Computed values

Calculations on AsC$_2$Mn$_4$Sn (#187) with PBEsol+DMFT (remark: not the ground state) yield a largest lasting moment of a d shell in the paramagnet of 1.407 μB, a largest instantaneous moment of a d shell of 2.303 μB and a mass enhancement of the quasiparticles of 2.948. With LDA, we obtain for a sheet of FeCoPI (+2% biaxial strain in its plane) a density of states within about 0.2 eV of the Fermi level of 0.598 states/eV per atom. Calculations on ZrNbNi12Sb2 (I4/mmm) with r²SCAN yield a bulk modulus of 194 GPa. Calculations on Se$_2$Sr$_2$Te (#139) (2 GPa) with vdW-DF-cx yield a volume of 29 Å³ per atom. Calculations on O$_{10}$RhSi$_4$ (#130) with r2SCAN+rVV10 yield a volume of 13 Å³ per atom. Calculations on beta-Mg$_2$O$_4$Si (10 GPa) with PBEsol yield an onset of strong absorption (10 per μm) of 6.615 eV, a reflectance at 589 nm of 7.673 %, a refractive index at 589 nm of 1.766, an extinction coefficient at 589 nm of 0.000, a refractive index at 193 nm of 2.044 and an extinction coefficient at 193 nm of 0.133. When Mg2O4Si (β, Imma) at ambient pressure is measured, the refractive index is 1.702 (polycrystal, at 589 nm, mean index, very fine-grained pseudo-isotropic sample). Calculations on AgAl$_2$Cu$_3$Pt$_2$ (#160) with optB88-vdW yield a theoretical band gap of 0.0 eV. Calculations on Ga$_2$In$_2$S$_3$Te (#6) with revPBE0 yield a theoretical band gap of 2.3 eV.